Task: estimate the PBEsol result for CdS on Ga3InAs3Sb at −1.5% strain, anion first.
Answer: size of the barrier's strain 0.578 %

Q: What does PBEsol give for the cation-first GaIn₃As₂Sb₂-on-InAs heterojunction at a strain of +0%?
A: The size of the barrier's strain is 1.80 %.

Task: estimate the PBEsol result for the Si₅Ge₃-on-Ge heterostructure at a strain of −1.2%.
Answer: size of the barrier's strain 1.49 %

Q: What does PBEsol give for the cation-first Al₃GaSb₄-on-GaSb heterojunction at a strain of +0%?
A: The size of the barrier's strain is 0.561 %.

Q: What does PBEsol give for the anion-first CdS/GaAs interface with GaAs under +2.5% strain?
A: The size of the barrier's strain is 0.386 %.

Q: What does PBEsol give for the cation-first Al₃InP₂As₂-on-Si₂Ge₅Sn heterojunction at a strain of −1.6%?
A: The size of the barrier's strain is 0.770 %.

Q: What does PBEsol give for InP on +0.25%-strained Ga₃InAs₄ (cation first, with Si–Si pairs)?
A: The size of the barrier's strain is 1.65 %.

Q: What does PBEsol give for the cation-first In₄PAs₃-on-AlGaSb₂ heterojunction at a strain of −1%?
A: The size of the barrier's strain is 0.645 %.

Q: What does PBEsol give for InAs on In2PAs at +0% strain, cation first?
A: The size of the barrier's strain is 1.72 %.

Task: estimate the PBEsol result for the cation-first Al₂Ga₂AsSb₃-on-Ga₃InAs₄ heterojunction at a strain of +1%.
Answer: size of the barrier's strain 3.22 %

Q: What does PBEsol give for the cation-first MgCd₃S₃Te-on-GaIn₃As₄ heterojunction at a strain of −1.5%?
A: The size of the barrier's strain is 1.08 %.

Q: What does PBEsol give for the cation-first In₂AsSb-on-GaInAs₂ heterojunction at a strain of +0.5%?
A: The size of the barrier's strain is 6.35 %.

Q: What does PBEsol give for the cation-first GaInAs₂-on-Ga₂AsSb heterojunction at a strain of +0%?
A: The size of the barrier's strain is 0.213 %.

Task: estimate the PBEsol result for the cation-first GaInAsSb-on-GaIn₃As₄ heterojunction at a strain of +0%.
Answer: size of the barrier's strain 1.87 %

Q: What does PBEsol give for AlGaAs2 on GaInAs2 at −1% strain, cation first?
A: The size of the barrier's strain is 2.60 %.

Task: estimate the PBEsol result for Mg₂Cd₂Se₃Te grown cation layer first on In₂PAs strained by +0.5%, with P–Zn pairs incorporated.
Answer: size of the barrier's strain 1.81 %

Q: What does PBEsol give for the anion-first AlAs/GaAs interface with GaAs under +0% strain?
A: The size of the barrier's strain is 0.264 %.

Q: What does PBEsol give for the cation-first InAs-on-AlGa₃Sb₄ heterojunction at a strain of +0.25%?
A: The size of the barrier's strain is 0.851 %.

Q: What does PBEsol give for the anion-first AlIn₃P₂As₂/AlGa₃As₂Sb₂ interface with AlGa₃As₂Sb₂ under −0.5% strain?
A: The size of the barrier's strain is 0.269 %.

Task: estimate the PBEsol result for GaInP₂/Ge (cation-first stacking, Ga–Sn pairs, ε_Ge = +1%).
Answer: size of the barrier's strain 1.30 %

Task: estimate the PBEsol result for Ge/Ge with As–Ga pairs at +1% strain.
Answer: size of the barrier's strain 1.00 %

Task: estimate the PBEsol result for the anion-first CdS/Ga₃InAs₄ interface with Ga₃InAs₄ under +1% strain.
Answer: size of the barrier's strain 0.00717 %

Q: What does PBEsol give for Al2In2PAs3 on Al3InAs2Sb2 at −2% strain, anion first?
A: The size of the barrier's strain is 1.09 %.